Calculated properties

compound  symmetry  theory  result
Ca2HfTiO6  P21/m  DD-r2SCANH with spin-orbit coupling  calculated Eg 5.19 eV
stibioclaudetite (SbAsO3)  -  HSE06+D3  calculated Eg^dir 4.56 eV; calculated SOC-corrected band gap 4.43 eV; calculated density 5.24 g/cc; energy relative to the most stable decomposition products -13 meV atom⁻¹